Within one-shot HSE06 on r²SCAN+rVV10 orbitals and geometries, a free-standing (001) film of 6 cation layers cut from brookite (Pbca) TiO2 (indexed on a 9.2 × 5.4 × 5.1 Å cell, with 1 NH3 taken up on each face per 50 Å² cell) (remark: not checked against measurements; sensitive to the arrangement of H; one-shot gaps come out too wide in this compound; the k-mesh can miss a band edge) is found to have an electron affinity χ (two-surface average) of 2.83 eV and a computed energy band gap (counting any surface states) of 4.13 eV.
a Pca2_1 ZrO<sub>2</sub> (110) slab in vacuum (8 cation layers) (polar along c, each face carrying 1 × 2 Cl in place of 1 O per 37 Å²) was studied in r²SCAN+rVV10 (remark: not checked against measurements; the k-mesh can miss a band edge), where its electron affinity E<sub>vac</sub> − E<sub>C</sub> (bulk E<sub>C</sub>, avg. of both faces) equals 4.39 eV.
a free-standing (101) film of 5 cation layers cut from tetragonal (P42/nmc) Hf0.5Zr0.5O2 (indexed on a 3.6 × 3.6 × 5.2 Å cell, Hf and Zr in alternate planes, with 4 × (O added as a peroxide) on each face per 45 Å² cell) was studied in r²SCAN+rVV10 (remark: not checked against measurements; it may have no barrier to the lower form; only metastable; the k-mesh can miss a band edge), where its χ (from bulk CBM, face with higher E<sub>vac</sub>) equals 3.46 eV and its electron affinity E<sub>vac</sub> − E<sub>C</sub> (bulk E<sub>C</sub>, lower of the two faces' vacuum levels) equals 3.00 eV.
a free-standing (011) slab of monoclinic (P21/c) HfO<sub>2</sub> with 3 cation layers (pristine surface) was studied in HSE06 on r²SCAN+rVV10 geometries (remark: not checked against measurements; the k-mesh can miss a band edge), where its χ (from bulk CBM, face with higher E<sub>vac</sub>) equals 2.27 eV and its electron affinity E<sub>vac</sub> − E<sub>C</sub> (bulk E<sub>C</sub>, lower of the two faces' vacuum levels) equals 1.57 eV.